step in which adsorbed CH3 and adsorbed O react to give adsorbed CH2 and adsorbed OH on Ru(10-11) / rev-vdW-DF2 / C-H bond length in the transition state (breaking bond): 1.39 Å / forming H-O bond distance at the TS: 1.34 Å / ν‡ (magnitude of the imaginary frequency, fixed slab): 1517 1/cm / net Bader charge of the adsorbate at the transition state: -1.04 e / change in forward activation energy on including zero-point energy: -0.14 eV